Formula & Symmetry & System & Functional & sub-direct-gap refractive index n(1550 nm) & Optical birefringence at λ = 1550 nm (provided ħω is below the direct bandgap) \\
\hline
InGa2N3 & Cc, #9 & gap: own, wavelength: 1550, thickness: 500 & r²SCAN with independent particles and r²SCANh's gap, at 1550 nm & 2.41 & 0.017 \\